Computed values

crystal, case, functional, remark, result
hydrolytic Si–O bond cleavage in the tin silicate cluster SiF3-OSn(OH)3 with aqueous H3O⁺ as the acid, "1 M etchant, 3 more waters treated explicitly, associative channel", PBE0-D3(BJ)/SMD//B3LYP-D4, "this method missed its lab check; includes the metal's uptake of water; the metal may hold too few waters; forms with a further bridge, which can be much lower, were left out", "Gibbs free energy of association of the separated reactants into the reactant complex at 25 °C -22.6 kJ mol⁻¹; Gibbs free energy of the first transition state (Si-O bond formation and H transfer) relative to the separated reactants at 25 °C 3.0 kJ mol⁻¹; ΔG(INT1, adduct) at 25 °C relative to separated reactants -7.3 kJ mol⁻¹; second-intermediate free energy referenced to the free reactants (adduct, 25 °C) -5.7 kJ mol⁻¹; Gibbs free energy of TS3 (Si-O bond cleavage) relative to the separated reactants at 25 °C 9.3 kJ mol⁻¹; ΔG of the product complex vs. separated reactants (25 °C) -4.3 kJ mol⁻¹"
the aqueous cleavage of the Si-N bond of Si(NHSiH3)3-NH2 (a cluster model of silicon nitride) by NH3, "3 further explicit waters, etchant at 1 mol/L, associative path", ωB97M-V/SMD//B3LYP-D4, this method missed its lab check, "Gibbs free energy of association of the separated reactants into the reactant complex at 25 °C 23.0 kJ mol⁻¹; Gibbs free energy of the first transition state (Si-O bond formation and H transfer) relative to the separated reactants at 25 °C 68.8 kJ mol⁻¹; ΔG(INT1, adduct) at 25 °C relative to separated reactants 67.9 kJ mol⁻¹; relative Gibbs energy of TS2 (hydrogen transfer, 25 °C, separated reactants as zero) 73.1 kJ mol⁻¹; second-intermediate free energy referenced to the free reactants (adduct, 25 °C) 9.6 kJ mol⁻¹; G(TS3, Si-N forming) − G(separated reactants) at 25 °C 66.3 kJ mol⁻¹"
the aqueous cleavage of the Sn-O bond of Sn(OH)3-OSn(OH)3 (a cluster model of SnO2) by acid hydrolysis with H3O⁺, "4 further explicit waters, etchant at 1 mol/L, hydrolysis", ωB97M-V/C-PCM//B3LYP-D4, "this method missed its lab check; includes the metal's uptake of water; the metal may hold too few waters; forms with a further bridge, which can be much lower, were left out", "Gibbs free energy of association of the separated reactants into the reactant complex at 25 °C -111.9 kJ mol⁻¹; Gibbs energy of the transition state relative to the separated reactants (Sn-O breaks and 2 H transfers, 25 °C) -57.8 kJ/mol; ΔG of the product complex vs. separated reactants (25 °C) -102.1 kJ mol⁻¹"
"Hf(OH)3–OHf(OH)3 + H3O⁺(aq) (Hf–O acid hydrolysis, HfO2 cluster model)", "microsolvated by 6 additional H2O, c(etchant) = 1 mol/L, bond hydrolysis", ωB97M-V/C-PCM//B3LYP-D4, "this method missed its lab check; includes the metal's uptake of water; the metal may hold too few waters; forms with a further bridge, which can be much lower, were left out", "Gibbs free energy of association of the separated reactants into the reactant complex at 25 °C -209.3 kJ mol⁻¹; ΔG‡ (Hf–O cleavage, 25 °C, vs. separated reactants) -128.6 kJ mol⁻¹; ΔG of the product complex vs. separated reactants (25 °C) -166.6 kJ mol⁻¹"
neutral Ge–O bond hydrolysis in Ge(OH)3–OGe(OH)3 (GeO2 cluster model) in water, "cluster-continuum, 1 added explicit waters, pure H2O, addition–elimination via an adduct", ωB97M-V/C-PCM//B3LYP-D4, this method missed its lab check, "Gibbs free energy of association of the separated reactants into the reactant complex at 25 °C 12.9 kJ mol⁻¹; Gibbs free energy of the intermediate (adduct) relative to the separated reactants at 25 °C 25.7 kJ mol⁻¹; relative Gibbs energy of TS2 at 25 °C (Ge-O cleavage and 2 H transfers, separated reactants set to zero) 69.8 kJ mol⁻¹; ΔG of the product complex vs. separated reactants (25 °C) 20.1 kJ mol⁻¹"
cleavage of the Si–H bond in the silicon cluster model SiH(SiH3)2–H by HF in aqueous solution, "1 M etchant, 2 more waters treated explicitly, associative channel", r2SCAN-D4/SMD//B3LYP-D4, this method missed its lab check, Gibbs free energy of association of the separated reactants into the reactant complex at 25 °C 28.3 kJ mol⁻¹; free energy of TS1 with respect to the isolated reactants at 25 °C (Si–F formation with 2 H transfers) 110.8 kJ mol⁻¹; Gibbs free energy of the intermediate (adduct) relative to the separated reactants at 25 °C 105.0 kJ mol⁻¹; ΔG of the product complex vs. separated reactants (25 °C) -28.7 kJ mol⁻¹
Al–P oxidation by H2O2(aq) in AlP modeled as the AlCl2(H2O)-PH2 cluster, "1 M etchant, +3 explicit H2O, multi-step oxidation", ωB97M-V/C-PCM//B3LYP-D4, this method missed its lab check; includes the metal's uptake of water; the metal may hold too few waters, "Gibbs free energy of association of the separated reactants into the reactant complex at 25 °C -13.6 kJ mol⁻¹; Gibbs energy of the first transition state relative to the separated reactants, 3 H transfers, 25 °C 19.2 kJ mol⁻¹; Gibbs energy of I1 relative to the free reactants, with the bond whole and no new non-water group on the metal, at 25 °C -82.7 kJ mol⁻¹; Gibbs energy of the Al–O bond-forming transition state (TS2) at 25 °C measured from the reactants at infinite separation -50.2 kJ mol⁻¹; Gibbs free energy change at 25 °C from the separated reactants to the second intermediate, with the bond intact and a new non-water ligand on the metal center -69.8 kJ mol⁻¹; G_rel of the 3rd TS (2 H transfers, T = 25 °C, separated reactants as reference) -43.2 kJ mol⁻¹"
the aqueous cleavage of the Si-Si bond of Si(OH)3-SiH2PH2 (a cluster model of phosphorus-doped silicon) by OH⁻, "3 further explicit waters, etchant at 1 mol/L, associative path", PBE0-D3(BJ)/SMD//B3LYP-D4, this method missed its lab check, "Gibbs free energy of association of the separated reactants into the reactant complex at 25 °C -20.0 kJ mol⁻¹; Gibbs free energy of the first transition state (Si-O bond formation and H transfer) relative to the separated reactants at 25 °C 39.8 kJ mol⁻¹; ΔG(INT1, adduct) at 25 °C relative to separated reactants 19.3 kJ mol⁻¹; ΔG of the second intermediate vs. separated reactants (bond broken, new group bound to the center, 25 °C) -21.7 kJ mol⁻¹; ΔG(separated reactants → H-transfer TS3) at 25 °C -12.7 kJ mol⁻¹; ΔG of the product complex vs. separated reactants (25 °C) -99.1 kJ mol⁻¹"
the aqueous cleavage of the Si-N bond of Si(NH2)(OH)2-NHSiH3 (a cluster model of silicon nitride) by H2F3⁻, "3 further explicit waters, etchant at 1 mol/L, associative path", ωB97M-V/SMD//B3LYP-D4, this method missed its lab check, "Gibbs free energy of association of the separated reactants into the reactant complex at 25 °C -0.5 kJ mol⁻¹; G(TS1) − G(separated reactants) for Si–F formation at 25 °C 8.7 kJ mol⁻¹; ΔG(INT1, adduct) at 25 °C relative to separated reactants -44.2 kJ mol⁻¹; relative Gibbs energy of TS2 (hydrogen transfer, 25 °C, separated reactants as zero) -3.5 kJ mol⁻¹; second-intermediate free energy referenced to the free reactants (adduct, 25 °C) -34.7 kJ mol⁻¹; Gibbs free energy of TS3 (Si-N bond cleavage) relative to the separated reactants at 25 °C -5.5 kJ mol⁻¹"
aqueous cleavage of the Si-N bond of Si(SiH3)3-NHSiH3 (a cluster model of silicon-rich nitride) by F⁻, "1 M etchant, 3 more waters treated explicitly, associative channel", ωB97M-V/C-PCM//B3LYP-D4, this method missed its lab check, "Gibbs free energy of association of the separated reactants into the reactant complex at 25 °C 36.6 kJ mol⁻¹; G(TS1) − G(separated reactants) for Si–F formation at 25 °C 51.1 kJ mol⁻¹; ΔG(INT1, adduct) at 25 °C relative to separated reactants 35.2 kJ mol⁻¹; relative Gibbs energy of TS2 (hydrogen transfer, 25 °C, separated reactants as zero) 72.7 kJ mol⁻¹; second-intermediate free energy referenced to the free reactants (adduct, 25 °C) 72.3 kJ mol⁻¹"
combined attack of HF and H3O⁺ on a SiF3-NHBH2 cluster representing SiBN with Si–N bond rupture in aqueous medium, "3 extra explicit H2O, [preassociated etchant] = 1 M, associative mechanism", r2SCAN-D4/SMD//B3LYP-D4, this method missed its lab check, "Gibbs free energy of association of the separated reactants into the reactant complex at 25 °C 27.0 kJ mol⁻¹; Gibbs free energy of the first transition state (Si-F bond formation and H transfer) relative to the separated reactants at 25 °C 37.4 kJ mol⁻¹; ΔG(INT1, adduct) at 25 °C relative to separated reactants 33.5 kJ mol⁻¹; relative Gibbs energy of TS2 (hydrogen transfer, 25 °C, separated reactants as zero) 53.4 kJ mol⁻¹; second-intermediate free energy referenced to the free reactants (adduct, 25 °C) 15.4 kJ mol⁻¹; ΔG of the product complex vs. separated reactants (25 °C) -24.1 kJ mol⁻¹"
hydrolysis of the Si–F bond of Si(OH)3-F in water, "cluster-continuum, 1 added explicit waters, pure H2O, addition–elimination via an adduct", PBE0-D3(BJ)/SMD//B3LYP-D4, this method missed its lab check, "Gibbs free energy of association of the separated reactants into the reactant complex at 25 °C 5.1 kJ mol⁻¹; Gibbs free energy of the intermediate (adduct) relative to the separated reactants at 25 °C 37.5 kJ mol⁻¹; relative Gibbs energy of TS2 at 25 °C (Si-F cleavage and 2 H transfers, separated reactants set to zero) 95.1 kJ mol⁻¹; ΔG of the product complex vs. separated reactants (25 °C) 30.7 kJ mol⁻¹"
Si-N bond breaking by OH⁻(aq) in SiBN modeled as a SiF3-NHBH2 cluster, "1 M etchant, 3 more waters treated explicitly, associative channel", r2SCAN-D4/SMD//B3LYP-D4, this method missed its lab check, "Gibbs free energy of association of the separated reactants into the reactant complex at 25 °C 24.6 kJ mol⁻¹; Gibbs free energy of the first transition state (Si-O bond formation and H transfer) relative to the separated reactants at 25 °C 31.6 kJ mol⁻¹; Gibbs free energy of the intermediate (adduct) relative to the separated reactants at 25 °C -71.6 kJ mol⁻¹; relative Gibbs energy of TS2 at 25 °C (Si-N cleavage and 2 H transfers, separated reactants set to zero) 11.9 kJ mol⁻¹; ΔG of the product complex vs. separated reactants (25 °C) -118.5 kJ mol⁻¹"
"the aqueous cleavage of the Ge-Ge bond of GeH-Ge at a corner of a ten-atom cage cut from germanium and capped with H, as on a (111) face (a cluster model of germanium) by water", "3 further explicit waters, in pure water, direct path with no adduct", r2SCAN-D4/SMD//B3LYP-D4, this method missed its lab check, "Gibbs free energy of association of the separated reactants into the reactant complex at 25 °C 15.1 kJ mol⁻¹; ΔG of the intermediate vs. separated reactants (bond broken, new group bound to the center, 25 °C) 147.9 kJ mol⁻¹; relative Gibbs energy of TS2 (hydrogen transfer, 25 °C, separated reactants as zero) 142.3 kJ mol⁻¹; ΔG of the product complex vs. separated reactants (25 °C) 51.7 kJ mol⁻¹"
the aqueous cleavage of the Ge-O bond of Ge(OH)3-OSiH3 (a cluster model of SiGe's oxide) by water, "no further explicit waters, etchant at 1 mol/L, direct path with no adduct", r2SCAN-D4/SMD//B3LYP-D4, this method missed its lab check, "Gibbs free energy of association of the separated reactants into the reactant complex at 25 °C 8.9 kJ mol⁻¹; ΔGTS (relative to separated reactants, Ge-O formation, Ge-O cleavage, H transfer, T = 25 °C) 93.0 kJ mol⁻¹; ΔG of the product complex vs. separated reactants (25 °C) 21.0 kJ mol⁻¹"
H3PO4 attack on a Zr(OH)3-OZr(OH)3 cluster representing ZrO2 with Zr–O bond rupture in aqueous medium, "no extra explicit H2O, [etchant] = 1 M, pathway where the new group coordinates to the metal first", LC-ωPBE-D3(BJ)/SMD//B3LYP-D4, "this method missed its lab check; includes the metal's uptake of water; the metal may hold too few waters; forms with a further bridge, which can be much lower, were left out", "Gibbs free energy of association of the separated reactants into the reactant complex at 25 °C -25.4 kJ mol⁻¹; Gibbs free energy at 25 °C of intermediate Int1 (after the metal binds a new ligand other than water, before bond cleavage) referenced to the infinitely separated reactants -34.0 kJ mol⁻¹; Gibbs free energy change at 25 °C from the separated reactants to the second intermediate, with the bond intact and a new non-water ligand on the metal center -76.5 kJ mol⁻¹; ΔG(separated reactants → H-transfer TS3) at 25 °C -52.8 kJ mol⁻¹; third-intermediate free energy relative to infinitely separated reactants (non-water ligand added to the metal, bond still intact, T = 25 °C) -53.1 kJ mol⁻¹; G_rel (TS4, Zr-O formation, 25 °C, zero at separated reactants) -49.1 kJ mol⁻¹"